Calculated properties

the reaction MoO2I2* → MoO2I* + I* on Si-terminated tetragonal MoSi2(112) by optB88-vdW//rev-vdW-DF2 (remark: the same calculation in rev-vdW-DF2 missed its lab check; the surface itself rearranges; the barrier may be too low, as DFT didn't follow the whole path) → activation barrier from the adsorbed reactant 0.10 eV
all-amorphous HfO<sub>2</sub>-on-In<sub>2</sub>O<sub>3</sub> stack, O atom (bonded to 3 Hf at 2.06 to 2.21 Å; 1.4 Å into the amorphous HfO2 from the interface) in a stack by PBEsol ΔSCF on HSE06 geometries (remark: atoms' shifts narrowly missed their lab check; one small model of the interface; includes this model's interface dipole) → core-level O 1s binding-energy shift (relative to the mean line inside the amorphous In2O3) 0.22 eV, initial-state part of the O 1s shift (relative to the mean line inside the amorphous In2O3) -0.17 eV, final-state (screening) part of the O 1s shift (relative to the mean line inside the amorphous In2O3) 0.39 eV
amorphous In2O3, In atom (bonded to 6 O at 2.11 to 2.56 Å), defect-free, quenched sample 1 by HSE06 on r2SCAN geometries (remark: such values missed their lab check, which had only other elements; a learned potential made the glass) → quadrupole coupling C_Q of ¹¹⁵In -221 MHz
initially bare Si(100), with buckled dimers (p(2×2)), after adding 13.5 F per nm², one impact of a neutral 25 eV Ar atom, incident along the normal, aimed at a point 0.1 Å from the middle of the widest gap between the top atoms, on a line that passes 1.44 Å from F 0.5 Å below the top and 0.89 Å from Si 3.5 Å below the top, slab at 0 K by r2SCAN molecular dynamics (remark: not checked against measurements; one trajectory, not a mean) → kinetic energy of the reflected Ar 0.52 eV, share of its energy that the reflected Ar keeps 2.1 %, kinetic energy of the SiF2 ejected from the front 0.81 eV, exit angle of the SiF2 ejected from the front (from the normal) 5 degrees, rotational and vibrational kinetic energy of the SiF2 ejected from the front (as it comes clear) 0.15 eV, exit angle of the reflected Ar (from the normal) 1 degrees
zinc-blende GaAs (space group F-43m), P migration by the vacancy mechanism, path: the lowest for long-range travel, on As's site, paired with a vacancy of As, charge -1 by DFT-r2SCAN (remark: this method missed its lab check) → migration volume (positive if pressure raises the barrier) 10.1 Å³, slope of the migration barrier with tensile biaxial strain in the (001) plane (minimum over orientations) -167 meV/%, slope of the migration barrier with tensile biaxial strain in the (001) plane (maximum over orientations) 101 meV/%, slope of the migration barrier with tensile strain under uniaxial stress along [110] (minimum over orientations) -117 meV/%, slope of the migration barrier with tensile strain under uniaxial stress along [110] (maximum over orientations) 105 meV/%
cubic trimolybdenum silicide (space group Pm-3n), Si self-interstitial by RPBE + dilute-defect thermodynamics (remark: not checked against measurements; a host atom left its site as it relaxed) → effective formation energy at low temperature (stoichiometric crystal) 6.05 eV
Ru(0001)-p(2×2)-O (θ = 1/4, hcp sites), Zr atom (bonded to 4 N, and to O and Ru of the surface) of intact adsorbed Zr(NMe2)4, at a coverage of 0.99/nm² by r2SCAN ΔSCF on r2SCAN+rVV10 geometries (remark: not checked against measurements; less sure for a transition metal in a compound) → core-level Zr 3d5/2 binding-energy shift (relative to Zr bonded to 4 N in gaseous Zr(NMe2)4, after adding the adsorbate-free surface's work function) 0.21 eV, initial-state part of the Zr 3d5/2 shift (relative to Zr bonded to 4 N in gaseous Zr(NMe2)4, after adding the adsorbate-free surface's work function) 2.36 eV, final-state (screening) part of the Zr 3d5/2 shift (relative to Zr bonded to 4 N in gaseous Zr(NMe2)4, after adding the adsorbate-free surface's work function) -2.15 eV
the gas-phase reaction ZnCl(NiPr2) → ZnCl(NHiPr) + propene by transition-state theory on ωB97M-V//PBE0-D3(BJ) (remark: not checked against measurements) → log10 of the high-pressure rate constant in s⁻¹ (200 °C) -17.0, log10 of the high-pressure rate constant in s⁻¹ (300 °C) -11.7, log10 of the high-pressure rate constant in s⁻¹ (400 °C) -8.0
reaction Ru(Me-amd)(CO)* → Ru(CO)* + Me-amd* on Al-terminated RuAl(100), Me-amd: N,N'-dimethylacetamidinate by harmonic transition-state theory on rev-vdW-DF2 (remark: this method missed its lab check on barriers; a lower minimum than the products' lies just after the saddle) → log10 of the backward rate constant in s⁻¹ (300 °C, per site at unit coverages) 5.0
adsorbed Al(C<sub>2</sub>H<sub>5</sub>)<sub>2</sub>F on Al/Rh-terminated RhAl(110) by rev-vdW-DF2 → Al-F bond length within the adsorbate 1.84 Å
monoclinic hafnium oxide, complex formed by Hf-site Si and Hf-site Zr, charge 0, C1 symmetry, local vibrational mode: the 2nd highest of 2, mainly a stretch of O-Si by DFT-r2SCAN (remark: the structure may be metastable in r2SCAN; may lie within the host's longitudinal optical band) → share of the mode's kinetic energy (on an O 1.66 Å from the defect's Si) 0.58, share of the mode's kinetic energy (on the defect's Si) 0.24, share of the mode's kinetic energy (on an O 1.72 Å from the defect's Si) 0.04
layered hexagonal (held flat) AlN with In on 41.7% of the cation sites, stress-free, one quasi-random Al28In20N48 cell by r2SCAN+rVV10 → effective coordination number of Al 4.1, mean bond length of Al 1.960 Å, effective coordination number of In 4.4, mean bond length of In 2.162 Å, effective coordination number of N 4.0, mean bond length of N 2.023 Å
gas-phase reaction IrH(PF3)4 → IrH(PF3)3 + PF3 by ωB97M-V//PBE0-D3(BJ) (remark: not checked against measurements) → reaction enthalpy at 298 K 168.7 kJ/mol
interstitial C solute at the Σ33 (-2 -13 5)/(-3 -3 2) asymmetric grain boundary of bcc Mo, θ = 33.6°, site ranked 1 of 76 by stability with a machine-learned interatomic potential (1 = most stable), 0.72 solute atoms/nm² by DFT-r2SCAN (remark: not checked against measurements) → segregation energy from its most stable site in bulk Mo (negative if bound) -2.24 eV
monoclinic InAl<sub>7</sub>N<sub>8</sub> (space group Cm), interstitial Zn, ordered phase of the alloy by DD-RSH-CAM → distance from the Zn atom to its nearest neighbour, N (charge +2) 1.92 Å, distance from the Zn atom to its nearest neighbour, N (charge 0) 1.87 Å
O interstitial in amorphous In-Zn-O (In:Zn = 1:5), at a site where it rests at charge 0 as a peroxide ion, with O bonded to Zn at 1.99 Å, In at 2.21 Å, and O bonded to Zn at 2.03 Å, In at 2.20 Å, In at 2.47 Å by DFT-HSE06 (remark: a learned potential made the glass; not checked against measurements, and a related check on crystals missed; a single hole may be bound too weakly; one site in one model; includes a lasting rearrangement of the glass) → transition level below conduction band (0/-1) 0.28 eV, transition level below conduction band (-1/-2) 1.16 eV, transition level above valence band (0/-1) 1.84 eV, transition level above valence band (-1/-2) 0.96 eV
EI fragmentation of gaseous W(N<sub>2</sub>) to W⁺ (W(N<sub>2</sub>) + e⁻ → W⁺ + N<sub>2</sub> + 2e⁻) by ωB97M-V//ωB97X-D3(BJ) (remark: not checked against measurements; a ground state's spin is unsure) → thermochemical threshold energy at 0 K 8.31 eV
cluster of 5 Mg atoms on W(110), adsorbed without reacting with the surface by DFT-PBEsol (remark: the same calculation in r2SCAN+rVV10 missed its lab check) → energy of the heaped or upright form less the flat-lying form 1.46 eV
amorphous GaZnO_x (Ga/Zn = 1/5), Zn atom (bonded to 4 O; 2.71 Å from the defect) at an O vacancy holding one H (charge +1; as H on metal; the missing O was bonded to 4 Zn; nearest metals Zn at 1.8 Å, Zn at 1.9 Å, Zn at 1.9 Å, Zn at 2.7 Å and Ga at 3.8 Å) by DFT-r2SCAN (remark: such values missed their lab check; a learned potential made the glass) → quadrupole coupling C_Q of ⁶⁷Zn 34.5 MHz, field-gradient asymmetry η 0.33
the aqueous equilibrium C10H18N2O8²⁺ ⇌ C10H17N2O8⁺ + H⁺, ligand, in any protonation state: ethylenediaminetetraacetate by ωB97M-V/SMD//B3LYP-D4 with 12 explicit outer waters (remark: the method's mean absolute error on like measurements is 1.1 log units) → pKa at 25 °C -1.5, standard Gibbs energy of reaction at 25 °C -8.5 kJ/mol
displacement of 2 H<sub>2</sub>O from [Zn(H<sub>2</sub>O)<sub>6</sub>]²⁺(aq) by C<sub>3</sub>H<sub>3</sub>N<sub>2</sub>⁻(aq) to form [Zn(C<sub>3</sub>H<sub>4</sub>N<sub>2</sub>)(OH)(H<sub>2</sub>O)<sub>3</sub>]⁺(aq), ligand, in any protonation state: pyrazole by ωB97M-V/SMD//B3LYP-D4 with no outer waters (remark: this method missed its lab check; the method's mean absolute error on like measurements is 8.1 log units) → log10 of the binding constant at 25 °C 13.4, standard Gibbs energy of reaction at 25 °C -76.4 kJ/mol
gallium nitride, complex formed by Ga-site Al and N-site F, most favourable atomic arrangement for each defect charge by DFT-HSE06 (remark: its two charges lie on unlike sites or axes; it may have changed its form; not checked against measurements) → transition level above the valence band top at -2% biaxial strain in the (001) plane (+2/0) 2.321 eV
perovskite polymorph of SrTiO<sub>3</sub>, (111) film clamped to the lattice of SrRuO3, space group Cc, pseudocubic axes a ≤ b ≤ c, single domain at 0 K and fixed strain by r2SCAN+rVV10 with its own Born charges and ε∞ (remark: this method missed its lab check; functionals disagree over twofold along one direction; functionals disagree on whether it's polar; the cell is polar, so this may be a frozen ferroelectric's response; omits the quantum motion that keeps real SrTiO3 non-polar) → static permittivity along a 465, static permittivity along b 488, static permittivity along c 488
V_O defect in the interface region of a-Al<sub>2</sub>O<sub>3</sub> on a-SiO<sub>2</sub>, distance to interface 1 = 1.2 Å, in a-Al<sub>2</sub>O<sub>3</sub>, Al coordination number 3 by DFT-r2SCAN (remark: one site in one model; a metastable level in HSE06; the same calculation in HSE06 missed its lab check) → transition level above valence band of amorphous Al2O3 (+1/0) 2.63 eV
[WO<sub>3</sub>(H<sub>3</sub>SiO<sub>4</sub>)]- (solvent: water), tetrahedral, singlet, ligand bound by 1 O, protonated at O ×3; ligand, in any protonation state: silicate by ωB97M-V/SMD//B3LYP-D4 with no outer waters → intrinsic atomic orbital charge on W 2.07 e, intrinsic atomic orbital charge on the H3SiO4 ligand -0.47 e, mean intrinsic atomic orbital charge per oxo ligand -0.87 e, intrinsic atomic orbital charge on the most positive H 0.427 e
a free-standing (-101) film of 8 cation layers cut from monoclinic (P21/c) Hf0.5Zr0.5O2, Hf and Zr in alternate planes, with 3 H2O taken up on each face per 35 Å² cell by one-shot HSE06 on r2SCAN+rVV10 orbitals and geometries (remark: the same calculation in r2SCAN+rVV10 missed its lab check) → surface energy (mean of both faces, relative to the crystal and free H2O at 0 K) -0.20 J/m², energy change from the bare film (per H2O taken up, negative if favorable) -1.179 eV
the gas-phase dissociation AlH(OSiH3) → Al(OSiH3) + H by r2SCAN-D4//ωB97X-D3(BJ) (remark: not checked against measurements) → bond dissociation energy at 0 K 1.67 eV
gas-phase reaction e + SrS → Sr⁺ + S + 2e by CCSD(T)//ωB97X-D3(BJ) (remark: not checked against measurements) → thermochemical threshold energy at 0 K 9.00 eV
gaseous IrBr(CO)2⁺, doublet, cation of: bromodicarbonyliridium by ωB97X-D3(BJ) → Ir-Br distance 2.303 Å, shortest Ir-C distance (center to ligand) 1.844 Å, longest Ir-C distance (center to ligand) 1.958 Å, smallest Br-Ir-C angle 102 degrees, largest Br-Ir-C angle 154 degrees, C-Ir-C angle 90 degrees
gaseous SiHMe2⁺, singlet, cation of: hydridodimethylsilicon by ωB97X-D3(BJ) → Si-H distance (center to ligand) 1.472 Å, Si-C distance (center to ligand) 1.816 Å, C-Si-C angle 125 degrees, C-Si-H angle 117 degrees
(NH<sub>2</sub> + H)/AlN(10-10) at full coverage (one NH<sub>2</sub> atop each surface Al, one H atop each surface N), band of the symmetric N-H stretch of weakly hydrogen-bonded NH2 bonded to Al (2 modes per cell) at the reacting site before the step N-H* + SiMe3(NMe2) → N-SiMe3* + HNMe2, 0.9 nm² per periodic cell by r2SCAN+rVV10 → harmonic wavenumber of the band's lowest mode 3445 cm-1, harmonic wavenumber of the band's highest mode 3453 cm-1
thermal ALD of Al3Ta on Al-terminated Al3Ta(110) from Ta(CH3)3Cl2, then Al(C2H5)3, doses: 10 Pa for 2 s then 100 Pa for 10 s, with 5 s purges by a mean-field microkinetic model on rev-vdW-DF2 (worse than guessing on published processes) (remark: this model missed its lab check; growth from the precursor alone may be false; the model has no sink for the precursor's carbon, so any that stays limits growth; saturation is unsure, as dense layers rebuild the surface; no growth of Al3Ta, with solid TaC favoured; that may be false, as this functional puts deposition too far uphill; not yet steady) → net Al growth per cycle (100 °C) 0.011 atoms/nm², net Ta growth per cycle (100 °C) 0.023 atoms/nm²